First-principles data

ordered HgS0.8Te0.2 in I-4 by PET-OMat-S+D3(BJ) (machine-learned potential) → ΔE_f -0.16 eV/atom
Ba2 La1 Nb1 O6 in C2/m, +2% uniaxial strain along [010] by PET-MAD-S 1.6+D3(BJ) (machine-learned potential) → ΔE vs. the undeformed cell 2.657 meV per atom, uniaxial stress (tension positive) 2.659 GPa
YIn4GaN6 in C2/m by DFT-r2SCAN → ΔE_f -0.26 eV/atom
2H-VTe2 in P63/mmc, on the lattice of MoTe2 by DFT-r2SCAN → maximum atom-resolved spin moment 1.196 Bohr magnetons
Ga1 Hf1 Zr4 in P4/mmm by DFT-PBEsol → c33 135.9 GPa, c44 47.91 GPa, intraband plasma frequency ω_p (isotropic average) 4.329 eV, in-plane Drude plasma frequency 4.844 eV, direction-averaged ρλ 10.63 10⁻¹⁶ Ω m², basal-plane ρλ 8.271 10⁻¹⁶ Ω m²
Cd2 S2 Se1 Zn1 in Imm2 by PET-MAD-S 1.6 (machine-learned potential) → volume per atom 24.4 Å³ per atom
Hg1 Mg1 O3 Zn1 in P2/m, +2% uniaxial strain along [001], other dimensions held by DFT-HSE06 → calculated energy gap 2.07 eV
Cd4Zn2SeS3Te2 in C2, -4.5% biaxial strain in the (001) plane by revPBE0 → volume per atom 26.4 Å³ per atom